Simulation summary

At the r²SCAN+rVV10 level, initially bare Pd(110), after adsorbing 7.0 Cl per nm² (0.86 nm² cell) (remark: from a provisional projection; its electronic state is in doubt; r2SCAN+rVV10's magnetism here may be an artefact) shows a mean ICOHP of the intact back bonds to Pd before the modification (surface Pd bonded to 2 Cl of the added atoms) of -0.99 eV and a mean ICOHP of the intact back bonds to Pd after the modification (surface Pd bonded to 2 Cl of the added atoms) of -0.82 eV.
At the TASK on r²SCAN geometries level, InGaZnO4:W (R3m, 25% substitution on the Ga site, [W] = 3.1×10²¹ cm⁻³) (crystal with separate Ga and Zn layers, neutral dopants in a periodic supercell, undoped r2SCAN lattice parameters, Cs site symmetry, without SOC) (remark: not checked against measurements; another form is close in energy, and other methods may prefer it; dopant states pin the Fermi level, so the carrier count is an estimate) shows a share of the conduction band edge on W of 17 % and a spin splitting of the conduction band edge (minority minus majority) of 0.805 eV.
At the scalar-relativistic r²SCAN level, the isolated neutral Zn–Te diatomic system (lowest state found, E_int/Vnn, with Vnn the nuclear repulsion energy) (remark: not checked against measurements) shows a screening function (2.2 Å apart) of -8.06e-05 and a screening function (2.4 Å apart) of -9.91e-05.
At the r²SCAN level, LaPd in No. 63 (remark: not checked against measurements) shows a ballistic conductance per area (across the (111) plane) of 0.658 ×10¹⁵ S/m² and a ballistic conductance per area (mean over all planes) of 0.613 ×10¹⁵ S/m².
At the r²SCAN+rVV10 level, Y-doped wurtzite AlN with Y on 16.7% of cation sites ((0001) film, +3% epitaxial strain, one Al40Y8N48 SQS supercell, single-domain state) shows a clamped-ion piezoelectric constant e33 of -0.32 C/m², an internal-strain part of the piezoelectric constant e33 of 2.65 C/m² and a clamped-ion elastic constant C33 of 369 GPa.
At the ωB97M-V//ωB97X-D3(BJ) level, dissociative electron attachment to gas-phase AsOCl3 yielding AsOCl2⁻ + Cl (remark: not checked against measurements) shows a thermochemical threshold energy at 0 K of -1.43 eV.
At the r²SCAN+rVV10//rev-vdW-DF2 level, the formation of surface-bound cyclopentadienyl and SiI from adsorbed cyclo[CH(SiI)CHCHCHCH] on the Si termination of tetragonal MoSi2(112) (remark: not checked against measurements; the surface itself rearranges) shows a reaction energy (each species adsorbed separately) of 0.49 eV.
At the r²SCAN+rVV10 level, WCl5 adsorbed on a free monolayer of h-BN (coverage 0.74 per nm², intact) shows a net Bader charge on the adsorbate of -0.03 e, a vacuum level shift on adsorption of -0.38 eV and a magnitude of the adsorbate's Hirshfeld spin moment of 0.99 μB.
At the detailed balance with unit sticking on r²SCAN+rVV10//rev-vdW-DF2 level, HI adsorbed on Ni-terminated δ-Ni2Si(100) (axes b < a < c) (remark: the same calculation in rev-vdW-DF2 missed its lab check on binding energies) shows a log10 of the desorption rate constant in s⁻¹ (200 °C) of 5.9, a log10 of the desorption rate constant in s⁻¹ (300 °C) of 7.3 and a log10 of the desorption rate constant in s⁻¹ (400 °C) of 8.3.
At the PBEsol on HSE06 geometries level, the Zn_Ga-N_O complex in GaInO4Zn in No. 10 (Ga and Zn ordered in rows, charge +1, spin 1/2, on the O site with 2 Ga and 2 Zn at a mean 1.99 Å, about Cs symmetry, nucleus: Zn with 4 O at 1.91 to 2.01 Å, part of the defect, 3.16 Å from the atom with the most spin) (remark: this charge is never the stable one; the isotropic part lacks core polarization) shows an isotropic ⁶⁷Zn hyperfine coupling a of -0.64 MHz and an axial ⁶⁷Zn hyperfine coupling b (A∥ = a + 2b) of 0.10 MHz.
At the ωB97M(2)//PBE0-D3(BJ) level, the gas-phase reaction Al(CH3CH(CH2)CH3)3 → Al(CH3CH(CH2)CH3)2(CH3CHCH2) + CH3 (remark: not checked against measurements) shows a reaction enthalpy at 298 K of 330.7 kJ/mol.
At the transition-state theory on optB88-vdW//r²SCAN+rVV10 level, Mo(CO)6 adsorbed on a full inhibitor layer of benzotriazole (bound by benzotriazole → C6H5N3*; 2.0 per nm²) on W (110), bare (1.48 nm² slab cell, gas phase at 10 Pa) (remark: not checked against measurements; with estimated vibrations) shows a log10 of the equilibrium fractional coverage by the intact molecule, ignoring reactions (250 °C) of -8.8.
At the ωB97X-D3(BJ) level, the transition state of the gas-phase abstraction Si(CH3)3(N(CH3)2) + H → Si(CH3)3(N(CH2)(CH3)) + H2 (on the doublet surface) shows a C-H distance (breaking bond) of 1.27 Å, a C-H Mayer bond order (breaking bond) of 0.61, a H-H distance (forming bond) of 1.07 Å and a H-H Mayer bond order (forming bond) of 0.35.
According to LAK on r²SCAN geometries, Sn-doped Si (Fd-3m, 2.3×10²⁰ cm⁻³, 0.463 at.% substitutional Sn) (neutral dopants on a regular lattice, r2SCAN cell of the dopant-free crystal, SOC off) (remark: not checked against measurements) has a shift of the valence band edge on doping (aligned at the host's cores) of 0.012 eV, a spectral weight kept by the valence band edge of 99 %, a share of the valence band edge on Sn of 1.5 %, a shift of the conduction band edge on doping (aligned at the host's cores) of 0.000 eV, a spectral weight kept by the conduction band edge of 100 % and a share of the conduction band edge on Sn of 0.7 %.
According to rev-vdW-DF2, the conversion of adsorbed CH3C(C)CHC(CH)CH3 and adsorbed oxygen into adsorbed CH3C(CH)CHC(C)CH2 and adsorbed OH on Ru(10-15) (remark: not checked against measurements) has a reaction energy (each species adsorbed separately) of 0.05 eV.
According to scalar-relativistic CCSD(T), the isolated neutral Mg–Pd diatomic system (lowest state found, head-on (180° c.m. scattering), c.m. energies) (remark: not checked against measurements) has a distance of closest approach (at 1 eV) of 1.782 Å, a distance of closest approach (at 3 eV) of 1.666 Å, a distance of closest approach (at 10 eV) of 1.465 Å, a distance of closest approach (at 30 eV) of 1.243 Å, a distance of closest approach (at 100 eV) of 0.986 Å and a distance of closest approach (at 300 eV) of 0.740 Å.
According to r²SCAN on r²SCAN+rVV10 geometries, the reaction Si-O + HF → Si-F + H-O of one molecule with one Si-O bond in amorphous Si2N2O (at one 1.63 Å bond picked for a low transition state, with the attacked Si bonded to 3 O and 1 N, and the leaving O to 2 Si at an angle of 120° to the bond) (remark: barely checked against measurements; a learned potential made the glass; probably about 0.2 eV too low, to judge by coupled cluster on molecules; the attacked bond doesn't fully break) has a transition-state energy (relative to the free gas and the empty glass) of 0.21 eV and an activation barrier (from the molecule's lowest state beside the bond) of 0.62 eV.
At the ωB97X-D3(BJ) level, gaseous HfBr (name: hafnium monobromide) shows a Hf-Br distance of 2.457 Å.
At the scalar-relativistic PBE0 level, an isolated pair of neutral Si and Se atoms (lowest electronic state found, relative to the separate atoms) (remark: not checked against measurements) shows an interaction energy (1.1 Å apart) of 53.53 eV, an interaction energy (1.2 Å apart) of 34.15 eV, an interaction energy (1.3 Å apart) of 20.44 eV, an interaction energy (1.4 Å apart) of 10.88 eV, an interaction energy (1.5 Å apart) of 4.392 eV and an interaction energy (1.6 Å apart) of 0.116 eV.
According to r²SCAN+rVV10, orthorhombic (oIII, Pca2_1) Hf0.25Zr0.75O2 with 4.69% of its oxygen sites left vacant without charge compensation (fully relaxed, one Zr24Hf8O61 SQS, lowest unconstrained polarization switching pathway found for 32 f.u.) (remark: the saddle is unconfirmed) has a volume per cation site (at the transition state) of 33.52 Å³ and a computed band gap (at the transition state) of 1.27 eV.
At the PBE0-D3(BJ)//ωB97X-D3(BJ) level, the gas-phase dissociative ionization e⁻ + TiCl(OMe)2 → Ti(OMe)2⁺ + Cl + 2 e⁻ (remark: not checked against measurements) shows a thermochemical threshold energy at 0 K of 11.25 eV.
At the rev-vdW-DF2 level, the dissociation of adsorbed SiHF2 into adsorbed SiF2 and H on Mo(321) (remark: not checked against measurements) shows a reaction energy (each species adsorbed separately) of -0.27 eV.
According to PBE0-D3(BJ)//ωB97X-D3(BJ), the gas-phase dissociation HNiPr2 → NHiPr + iPr (parent molecule: diisopropylamine) (remark: not checked against measurements) has a bond dissociation energy at 0 K of 3.23 eV.
According to r²SCAN, a single H atom inserted into amorphous MoN (one cell, deepest site, neighbors: Mo (1.84 Å), Mo (1.94 Å), Mo (2.24 Å), ZPE excluded) (remark: not checked against measurements; a learned potential made the glass) has a solution energy at the most stable site (per atom, from H2 gas) of -0.29 eV.